formula, symmetry, system, theory, result
B2 TiRu, "Pm3̄m, no. 221", pressure: 6 GPa, DFT-PBE, DOS within ~0.2 eV of EF 0.268 states/eV per atom; average electron speed at the Fermi level 6.547 10⁵ m/s
LiRuAl₂, "Fm3̄m, no. 225", -, DFT-r2SCAN, DOS within ~0.2 eV of EF 0.364 states/eV per atom; average electron speed at the Fermi level 7.694 10⁵ m/s
ε-HfH2, I4/mmm, -, DFT-PBE, DOS within ~0.2 eV of EF 0.175 states/eV per atom; G_Hill 35.25 GPa; polycrystalline Young's modulus (Hill) 97.97 GPa; single-crystal elastic constant C11 244.3 GPa; single-crystal elastic constant C12 103.9 GPa; single-crystal elastic constant C13 117.5 GPa
B2 ruthenium monoaluminide, "Pm3̄m, no. 221", -, DFT-r2SCAN, DOS within ~0.2 eV of EF 0.748 states/eV per atom; average electron speed at the Fermi level 5.858 10⁵ m/s; direction-averaged ωp 7.980 eV; ρ0λ averaged over transport directions 5.625 10⁻¹⁶ Ω m²
nickel monoaluminide, "P6̄m2, no. 187", at the lattice parameters of AgAl, DFT-PBEsol, DOS within ~0.2 eV of EF 0.625 states/eV per atom; average electron speed at the Fermi level 4.479 10⁵ m/s; largest local magnetic moment (spin contribution) 0.000 μB
Zr₂HfC₃, "P3̄m1, no. 164", at the lattice parameters of Zr₂TiC₃, PBEsol+SOC, DOS within ~0.2 eV of EF 0.133 states/eV per atom
CaGa, "Cmcm, no. 63", -, PBE+D3(BJ), DOS within ~0.2 eV of EF 0.453 states/eV per atom; average electron speed at the Fermi level 5.590 10⁵ m/s
RuIrAgMo, "P3m1, no. 156", at the lattice parameters of RuIrAgCu, DFT-r2SCAN, DOS within ~0.2 eV of EF 0.677 states/eV per atom; average electron speed at the Fermi level 5.207 10⁵ m/s; direction-averaged ωp 6.444 eV; intraband plasma frequency ωp (E ∥ ab) 7.190 eV; unscreened plasma frequency along c 4.602 eV; ρ0λ averaged over transport directions 7.455 10⁻¹⁶ Ω m²